Simulation summary

SrLa2O4 (space group R-3m)
functional: r²SCAN+U
bulk modulus: 109 GPa